At the DD-PBE0 on HSE06 geometries level, the C_O-F_O associate in bixbyite In2O3 [#206] (charge 0, spin 1/2, about C1 symmetry, nucleus: In with 5 O at 2.15 to 2.33 Å and 1 C at 2.21 Å, 2.21 Å from the atom with the most spin) (remark: this charge is never the stable one; the isotropic part lacks core polarization) shows an isotropic part of the ¹¹⁵In hyperfine interaction of 15.1 MHz and an axial component of the ¹¹⁵In hyperfine tensor, (A∥ − a_iso)/2 of 15.6 MHz.